{"compound": "SnSi6C3Ge4", "space_group": "Cm", "method": "DFT (r2SCAN)", "remark": "doubtful: it includes the strain energy of another functional's geometry", "formation energy [eV per atom]": 0.23}
{"compound": "BaTi2ZrO6", "space_group": "P4/mmm, #123", "method": "rMS-RPBEl", "remark": "doubtful: it includes the strain energy of another functional's geometry", "formation energy [eV per atom]": -2.62}
{"compound": "CoAg2CuIn2", "space_group": "P3m1, #156", "method": "DFT (PBEsol)", "formation energy [eV per atom]": 0.13}
{"compound": "Sc4Ag2HgAl", "space_group": "R-3m", "method": "DFT (PBEsol)", "formation energy [eV per atom]": -0.41}
{"compound": "CsMoSeO6", "space_group": "P312, #149", "method": "DFT (r2SCAN)", "formation energy [eV per atom]": -1.51}
{"compound": "Nb3Ru4Ni", "space_group": "I4/mmm", "method": "DFT (PBEsol)", "formation energy [eV per atom]": -0.16}
{"compound": "1T-PtSe2", "space_group": "P-3m1, #164", "method": "r²SCAN+rVV10", "formation energy [eV per atom]": -0.45}
{"compound": "LaIrSi2", "space_group": "Cmcm, #63", "method": "r²SCAN+rVV10+SOC", "remark": "doubtful: it includes the strain energy of another functional's geometry", "formation energy [eV per atom]": -1.00}
{"compound": "Hf4Pd3Au", "space_group": "Pm, #6", "method": "r²SCAN+D3(BJ)-ATM", "formation energy [eV per atom]": -0.62}
{"compound": "NaGaSbH", "space_group": "P63mc, #186", "method": "WC", "remark": "doubtful: it includes the strain energy of another functional's geometry", "formation energy [eV per atom]": -0.24}
{"compound": "FeSCl7", "space_group": "P1, #1", "method": "r²SCAN+D3(BJ)", "formation energy [eV per atom]": -0.72}
{"compound": "1T-PtS2", "space_group": "P-3m1", "method": "DFT-LDA", "remark": "doubtful: it relaxed to a cell whose proportions differ from the given one's by over 8%", "formation energy [eV per atom]": -0.55, "expt.": "formation enthalpy = -108.8 kJ/mol, or -0.3759 eV/atom"}